DFT results

ScInO3 (P63/mmc, no. 194) by HSE06 => electronic permittivity 3.96, refractive index 1.99, birefringence 0.052, reflectance below the gap 0.110, electronic polarisability 7.59 Å³ per formula unit
Cu3TeS3F (R3m) by r²SCAN (remark: signs depend on the cell's orientation) => piezoelectric stress coefficient (e15) 0.25 C/m², piezoelectric stress coefficient (e22) 0.10 C/m², piezoelectric stress coefficient (e31) 0.10 C/m², piezoelectric stress coefficient (e33) 0.14 C/m²
Zr2FePtBi2 (I-42d, no. 122) by r²SCAN => rms displacement along one axis at 298 K (Zr) 0.070 Å, rms displacement along one axis at 298 K (Fe) 0.071 Å, rms displacement along one axis at 298 K (Pt) 0.068 Å, rms displacement along one axis at 298 K (Bi) 0.069 Å
AlSbSe3 (Cmc21, no. 36) by r²SCAN (remark: signs depend on the cell's orientation) => second-harmonic coefficient (d32) -30.0 pm/V, second-harmonic coefficient (d31) -19.4 pm/V, second-harmonic coefficient (d33) -4.45 pm/V
BeZnSi2As4 (I-4, no. 82) by r²SCAN (remark: signs depend on the cell's orientation) => Pockels coefficient (r63) 1.56 pm/V, Pockels coefficient (r41) 1.50 pm/V, Pockels coefficient (r51) 0.14 pm/V, Pockels coefficient (r13) 0.11 pm/V
Sr2Ge3O8 (C2/m, no. 12) by r²SCAN => static dielectric constant 11.4
pseudocubic cadmium indium selenide by r²SCAN+rVV10 => mean phonon frequency (Cd) 101 cm-1, mean phonon frequency (In) 124 cm-1, mean phonon frequency (Se) 144 cm-1
SrRh2(P2O7)2 (P-1, no. 2), T/K = 300 by r²SCAN => lattice thermal conductivity within one 100 nm grain (a) 2.6 W/(m K), lattice thermal conductivity within one 100 nm grain (b) 2.8 W/(m K), lattice thermal conductivity within one 100 nm grain (c) 2.2 W/(m K)
SrGaAlS4 (P4/nbm, no. 125), T/K = 300 by r²SCAN => cubic forces at classical thermal displacements percent of harmonic 17, four phonon percent of heat carrying phonons scattering 9, tunnelling percent of conductivity 5
SiAsS (P-1) by r²SCAN+rVV10 and r²SCAN => mean longitudinal polar phonon 55 meV
RbVP2S7 (C2) by r²SCAN+rVV10 => nearest neighbours (P–S) 2.01 Å, nearest neighbours (V–S) 2.42 Å, nearest neighbours (Rb–S) 3.43 Å
CaZnO2 (P3121, no. 152), mobile holes (h⁺) by r²SCAN+SOC (remark: The holes are so heavy that they may hop rather than move in bands, which the calculation assumes) => highest power factor over relaxation time (300 K) 18 ×10¹⁰ W/(m K² s), highest power factor over relaxation time (600 K) 22 ×10¹⁰ W/(m K² s), highest power factor over relaxation time (900 K) 22 ×10¹⁰ W/(m K² s)
Tb5NiPb3 (P63/mcm, no. 193) by r²SCAN => percent change of axes for 1 percent of volume (a) 0.24, percent change of axes for 1 percent of volume (c) 0.51
KV2SbO8 (Pnma, no. 62) by r²SCAN => isochoric specific heat at 298 K 0.563 J/(g K)
gadolinium trifluoride (GdF3) (Pnma, no. 62), T/K = 600 by r²SCAN => frequency below which heat is carried in 100 nm grains (50%) 69 cm-1, frequency below which heat is carried in 100 nm grains (90%) 206 cm-1
CrB-type tungsten monoboride, T/K = 300 by r²SCAN (remark: metallic, and in good metals electrons carry most of the heat; the lattice part leaves out scattering by electrons, so may be too high) => electronic thermal conductivity by Wiedemann Franz at 300 K 56 W/(m K), lattice thermal conductivity within one 100 nm grain (a) 16 W/(m K), lattice thermal conductivity within one 100 nm grain (b) 18 W/(m K), lattice thermal conductivity within one 100 nm grain (c) 20 W/(m K)
cubic zirconium vanadate (Pa-3, no. 205), conduction electrons by HSE06+SOC => Seebeck coefficient at 600 K (doping 1e+18 per cm³) -663 μV/K, Seebeck coefficient at 600 K (doping 1e+19 per cm³) -465 μV/K, Seebeck coefficient at 600 K (doping 1e+20 per cm³) -271 μV/K, Seebeck coefficient at 600 K (doping 1e+21 per cm³) -105 μV/K
rubidium trisulfide (Rb2S3) (Cmc21, no. 36) by r²SCAN+rVV10 and r²SCAN (remark: signs depend on the cell's orientation) => piezoelectric stress coefficient (e15) -0.01 C/m², piezoelectric stress coefficient (e24) -0.04 C/m², piezoelectric stress coefficient (e31) 0.18 C/m², piezoelectric stress coefficient (e32) -0.02 C/m², piezoelectric stress coefficient (e33) -0.04 C/m²
half-Heusler zirconium nickel tin (F-43m, no. 216), mobile holes (h⁺) by r²SCAN+SOC (remark: The undoped crystal's own electrons and holes change the coefficient by 10 μV/K or more up to 10¹⁸ per cm³ at 600 K and up to 10²⁰ at 900 K, and the second set's often at heavier doping and lower temperature too. Those values, of which some even have their sign reversed, hang on the gap, and on giving electrons and holes the same relaxation time. HSE06 gives these bands a gap of 0.58 eV) => highest power factor over relaxation time (300 K) 19 ×10¹⁰ W/(m K² s), highest power factor over relaxation time (600 K) 46 ×10¹⁰ W/(m K² s), highest power factor over relaxation time (900 K) 75 ×10¹⁰ W/(m K² s)
ordered MgGeAs1.5P0.5 (C2, no. 5) by r²SCAN => volume 24.0 Å³ per atom
La3TaO7 (Cmmm, no. 65), conduction electrons by HSE06+SOC => Seebeck coefficient at 600 K (doping 1e+18 per cm³) -666 μV/K, Seebeck coefficient at 600 K (doping 1e+19 per cm³) -468 μV/K, Seebeck coefficient at 600 K (doping 1e+20 per cm³) -272 μV/K, Seebeck coefficient at 600 K (doping 1e+21 per cm³) -94 μV/K
BiIn2SbO8 (Cmmm) by r²SCAN => electronic permittivity 5.13, ionic permittivity 8.24, refractive index 2.27, birefringence 0.192, reflectance below the gap 0.150, electronic polarisability 21.3 Å³ per formula unit
K2SnSe3 (P-1, no. 2) by r²SCAN+rVV10 => isochoric specific heat at 298 K 0.333 J/(g K)
Al2Se3 (Cc), at 300 K by r²SCAN+rVV10 => lattice thermal conductivity within one 100 nm grain (a) 4.0 W/(m K), lattice thermal conductivity within one 100 nm grain (b) 3.3 W/(m K), lattice thermal conductivity within one 100 nm grain (c) 4.5 W/(m K)